Q: What does r2SCAN+rVV10 give for K₂Se₃Th (space group C2/m)?
A: The zz component of the Th electric-field-gradient tensor in its principal axis system is 3.68 ×10²¹ V/m², the EFG asymmetry parameter η at the Th site is 0.38, the absolute value of eQV_zz/h at the thorium nucleus is 276 MHz and the highest nuclear quadrupole resonance frequency of thorium is 80.7 MHz.

Q: What does DFT (r2SCAN) give for AgAlLa₂ (space group P4/mmm)?
A: The zz component of the La electric-field-gradient tensor in its principal axis system is -5.65 ×10²¹ V/m², the EFG asymmetry parameter η at the La site is 0.00, the absolute value of eQV_zz/h at the lanthanum nucleus is 28.1 MHz, the highest nuclear quadrupole resonance frequency of lanthanum is 6.03 MHz, the zz component of the Al electric-field-gradient tensor in its principal axis system is -1.76 ×10²¹ V/m² and the EFG asymmetry parameter η at the Al site is 0.00.